{"compound": "Be3MgPo2Te2", "space_group": "No. 25", "method": "G0W0@r²SCAN", "G0W0 onset of fast impact ionisation for electrons [eV]": 6.4, "G0W0 onset of fast hole-initiated impact ionisation [eV]": 11.1, "G0W0 electron lifetime at 15 eV above the CBM [fs]": 0.54, "computed E_g (G0W0, as used in the ionization rates) [eV]": 2.75}